6R-calcium disilicide, (11-20) surface plane, 5.8 Å thick
functional: PBEsol
DOS within ~0.2 eV of EF: 0.443 states/eV per atom